Calculated properties

Ge(111), with one H on each top Ge atom, etch step (*Ge)GeHCl2 + HCl(g) → *GeH + GeHCl3(g) (HCl breaking the last Ge-Ge back bond), 1.25 nm² cell | r2SCAN+rVV10 (remark: its k-points omit Γ, so the gap may be too wide) | E_LUMO − E_vac of the slab (after the step, any gaseous product desorbed): -3.20 eV